DFT results

Task: estimate the r2SCAN+rVV10 result for Cl-adsorbed Ir(100) (θ = 20.4 Cl/nm², initially adsorbate-free surface) (simulation cell with a 1.18 nm² cross-section parallel to the surface) (remark: a rebuilt layer, which a real surface needn't reach; from a provisional projection; r2SCAN+rVV10's magnetism here may be an artefact).
Answer: average ICOHP of the Cl-Ir bonds for added Cl coordinated to 1 Ir -3.81 eV and avg. Cl-Ir bond order from ICOBI, added Cl on 1 Ir 0.65